Calculated properties

Task: estimate the DFT-r2SCAN result for the (0001) surface of HfPd3 (R-3m) (11.5 Å film).
Answer: E_vac − EF 4.9 eV

Task: estimate the MS1 result for cubic elemental chromium(311) surface (Im-3m) (6.4 Å thin film).
Answer: E_vac − EF 4.1 eV
In experiments on Cr (Im-3m), the work function is 4.6 eV (clean surface).

Task: estimate the DFT-r2SCAN result for monoclinic Y5SiSe5(100) surface (C2/m) (12.1 Å thin film).
Answer: E_vac − EF 3.3 eV

Q: What does HSEsol give for cubic YPtPdIn(110) surface (F-43m) (9.5 Å thin film)?
A: The E_vac − EF is 3.6 eV.

Task: estimate the rev-vdW-DF2 result for a sheet of Nb2MoTe6 (C2/m) (2 layers).
Answer: E_vac − EF 4.9 eV

Q: What does BEEF-vdW give for tetragonal MgLaIrGe2(100) surface (I-4m2) (8.3 Å thin film)?
A: The E_vac − EF is 3.6 eV.

Task: estimate the r2SCAN+SOC result for orthorhombic Ti2TaSi6(001) surface (C222) (6.5 Å thin film).
Answer: E_vac − EF 3.9 eV

Task: estimate the MS1 result for monoclinic IrTe5(010) surface (C2/m) (6.1 Å thin film).
Answer: E_vac − EF 4.8 eV

Q: What does r2SCAN+rVV10 give for orthorhombic ZrCoGa2(010) surface (Cmcm) (9.4 Å thin film)?
A: The E_vac − EF is 3.7 eV.

Task: estimate the mBEEF result for tetragonal CaMnSb2(100) surface (P4/nmm) (10.7 Å thin film) (remark: not the ground state; doubtful).
Answer: E_vac − EF 4.3 eV

Q: What does vdW-DF3-opt2 give for the (001) surface of Mo2Pd3 (I4/mmm) (9.9 Å film)?
A: The E_vac − EF is 4.6 eV.

Q: What does DFT-PBEsol give for tetragonal ordered Ta0.1Nb0.9(101) surface (P4/mmm) (9.6 Å thin film)?
A: The E_vac − EF is 3.7 eV.

Q: What does DFT-HSE06 give for rhombohedral YPt2Pd3(0001) surface (R-3m) (21.1 Å thin film)?
A: The E_vac − EF is 4.1 eV.

Task: estimate the DFT-PBEsol result for monoclinic HfNb2MoC4(010) surface (C2/m) (7.9 Å thin film).
Answer: E_vac − EF 3.9 eV

Q: What does r2SCAN+SOC give for the (100) surface of La2Rh2In (P4/mbm) (7.6 Å film)?
A: The E_vac − EF is 2.2 eV.

Task: estimate the DFT-r2SCAN result for tetragonal CaRhGeSi2(100) surface (I4mm) (6.2 Å thin film).
Answer: E_vac − EF 4.0 eV

Task: estimate the DFT-HSE06 result for orthorhombic Ti5Pd(100) surface (Cmmm) (8.7 Å thin film).
Answer: E_vac − EF 4.3 eV

Task: estimate the DFT-PBEsol result for the (010) surface of Y5HfN6 (C2/m) (5.1 Å film).
Answer: E_vac − EF 2.4 eV

Task: estimate the DFT-HSE06 result for hexagonal barium silicide(10-11) surface (P6/mmm) (17.3 Å thin film).
Answer: E_vac − EF 3.1 eV

Q: What does DFT-r2SCAN give for tetragonal CaPd4P2(001) surface (P42/mnm) (7.4 Å thin film)?
A: The E_vac − EF is 4.2 eV.

Task: estimate the optB88-vdW result for a (001) film of ScPdIn2 (roughly 11 angstroms thick, using the ordered phase's crystallographic axes, outermost indium atoms replaced by tin).
Answer: E_vac − EF 4.3 eV

Task: estimate the DFT-HSE06 result for tetragonal HfGeTe(100) surface (P4/nmm) (3.8 Å thin film) (remark: doubtful).
Answer: E_vac − EF 4.3 eV

Task: estimate the DFT-r2SCAN result for tetragonal MgLaPd2Zn(100) surface (I-4m2) (8.0 Å thin film).
Answer: E_vac − EF 3.6 eV

Task: estimate the vdW-DF2 result for the (010) surface of Ba2Al (C2/m) (6.8 Å film).
Answer: E_vac − EF 2.7 eV

Task: estimate the DFT-HSE06 result for orthorhombic SrCuS2(001) surface (Cmcm) (6.8 Å thin film).
Answer: E_vac − EF 4.1 eV

Task: estimate the DFT-r2SCAN result for a (100) film of SrInN (roughly 10 angstroms thick, using the ordered phase's crystallographic axes, outermost indium atoms replaced by silver).
Answer: E_vac − EF 3.0 eV

Task: estimate the DFT-r2SCAN result for the (101) surface of Nb5W4Al (P4/mmm) (12.7 Å film).
Answer: E_vac − EF 3.9 eV

Task: estimate the DFT (LDA) result for tetragonal Ta4IrCo(101) surface (P4/mcc) (3.9 Å thin film).
Answer: E_vac − EF 3.9 eV

Q: What does DFT-HSE06 give for orthorhombic Nb3WMo8(001) surface (Immm) (9.5 Å thin film)?
A: The E_vac − EF is 4.1 eV.

Task: estimate the DFT-r2SCAN result for a (10-11) film of Cr2Pd2C (roughly 7 angstroms thick, using the ordered phase's crystallographic axes, outermost chromium atoms replaced by iron) (remark: doubtful).
Answer: E_vac − EF 4.6 eV

Q: What does DFT (LDA) give for the (11-20) surface of In3Te (R-3m) (4.1 Å film)?
A: The E_vac − EF is 4.3 eV.

Task: estimate the v2-sregTM result for orthorhombic CoCrP2(010) surface (Pmc21) (11.5 Å thin film).
Answer: E_vac − EF 4.3 eV